Simulation summary

Within DFT-r2SCAN, La₂RhIn in Pnma, no. 62 is found to have a plasma frequency of 2.67 eV, a rms Fermi velocity of 3.04 ×10⁵ m/s, a resistivity times mean free path of 22.2 ×10⁻¹⁶ Ω m², a lowest plasma frequency of 2.47 eV, a highest plasma frequency of 3.01 eV and a resistivity times mean free path along best axis of 17.5 ×10⁻¹⁶ Ω m².